Computed values

Within DFT-PBEsol, adsorbed B* on the (111) facet of copper (space group Fm-3m, no. 225) ((332) vicinal, no reconstruction, B step close-packed with triangular microfacet, terrace 11.7 Å, θ = 1 B per 7.6 Å of step, step-bound B, Cu coordination 1 (step foot), 2 (step edge), 2 (terrace)) is found to have a vertical position with respect to the bulk-terminated step edge (positive upward) of -0.64 angstrom, a lateral position relative to the bulk-terminated step edge (lower-terrace side positive) of 1.75 angstrom and a closest B-Cu contact of 1.96 angstrom.
Adsorbed Br* on the (0001) facet of ruthenium (space group P6₃/mmc, no. 194) ((01-19) vicinal, no reconstruction, terraces averaging 10.5 Å in width separated by alternating A- and B-type steps, coverage of one Br per 8.1 Å of step, Br adsorbed in an fcc hollow at the close-packed A-step with a square microfacet, binding to 1 Ru in the edge row and 2 Ru in the terrace) was studied in DFT-PBEsol, where its vertical position with respect to the bulk-terminated step edge (positive upward) equals 1.95 angstrom, its lateral position relative to the bulk-terminated step edge (lower-terrace side positive) equals -1.43 angstrom and its closest Br-Ru contact equals 2.55 angstrom.